crystal	symmetry	theory	result
TlLa₂ScO₆	P2₁/c, No. 14	r²SCAN	m_h* (∥ b) 1.1 m0; hole effective mass m_h* at 3° from [100] 1.2 m0; effective hole mass along a direction tilted 3° from the normal to the a–b plane 1.9 m0
Ba2InAsSe5	Cmc21	r2SCAN+rVV10	hole effective mass along a 0.44 m0; m_h* (∥ c) 0.63 m0
C₁₈H₁₉NO₂	P-1, No. 2	r2SCAN+rVV10	hole mass along an axis tilted 4° from [1−10] 12 m0; m_h* (∥ c) 22 m0
C₁₂H₁₂ClN₃O₅	P-1, No. 2	r2SCAN+rVV10	hole mass along an axis tilted 5° from [01−1] 2.5 m0; hole mass along an axis tilted 9° from [011] 24 m0
Co₄B₂S₆O₂₅	P-1, No. 2	r2SCAN+U	hole mass m_h at 3° off the b-axis 6.7 m0
Ba₂SrF₈	C2/m, No. 12	r²SCAN	m_h* (∥ b) 2.5 m0; effective mass of holes at 2° to the c-axis 9.2 m0
KBaMnCl₅	C2/c, No. 15	r2SCAN+U+rVV10	hole effective mass m_h* at 4° from the (100) normal 3.6 m0; m_h* (∥ b) 12 m0; effective mass of holes at 4° to the c-axis 12 m0
Nb3O7F	Pnma	r²SCAN	m_h* (∥ b) 1.3 m0; m_h* (∥ c) 9.8 m0; hole effective mass along a 24 m0